DFT results

- Sc3Lu3P2As3Sb (space group Cm, monoclinic): PET-MAD-S 1.6 (machine-learned potential) (remark: without LO-TO splitting) highest phonon wavenumber at q = 0 (without LO–TO splitting) 299 cm-1
- Co2CaBaSi2 (space group P4mm, tetragonal): MACE-MPA-0 (machine-learned potential) (remark: doubtful: it relaxed to a cell whose proportions differ from the given one's by over 8%; without LO-TO splitting) highest phonon wavenumber at q = 0 (without LO–TO splitting) 295 cm-1
- Ru3In2B2 (space group Cmmm): HSE06 (remark: without LO-TO splitting) highest phonon wavenumber at q = 0 (without LO–TO splitting) 748 cm-1
- C4H10O (space group P1, triclinic): HSE06+D3(BJ) (remark: without LO-TO splitting) highest phonon wavenumber at q = 0 (without LO–TO splitting) 3558 cm-1